Simulation summary

Within HSE06 on r2SCAN geometries, an O atom (bonded to 2 Ga and 1 Zn; 3.17 Å from the defect) at interstitial H (charge -1; as H on metal; nearest metals Zn at 1.6 Å, Zn at 1.8 Å, Ga at 2.8 Å, Ga at 3.0 Å and In at 3.1 Å) in amorphous InGaZnO4 (cooled at 3 K/ps) (remark: such values missed their lab check; a learned potential made the glass; usually not the lowest form at this charge) is found to have a quadrupole coupling C_Q of ¹⁷O of -5.11 MHz.